{"formula": "bare Cu(111) surface", "case": "surface Cu atom (bonded to 9 Cu, and to C of the adsorbate; 0.2 Å above the adsorbate-free surface's top heavy atom; one of 2 alike) beside the adsorbed product of the step W(CO)6 → W(CO)5* + CO*, at a coverage of 1.14/nm²", "xc": "r2SCAN ΔSCF on r2SCAN+rVV10 geometries", "remark": "its lab check passed, but had no case like this; the product may have lower forms", "BE(Cu 2p3/2) relative to the Fermi edge with single-line experimental calibration [eV]": 932.66, "Cu 2p3/2 relative binding energy (substrate line set to zero) [eV]": -0.15, "Cu 2p3/2 XPS shift due to initial-state effects, measured from the substrate's own peak [eV]": -0.20, "final-state (screening) contribution to the Cu 2p3/2 binding energy shift from the substrate line [eV]": 0.05}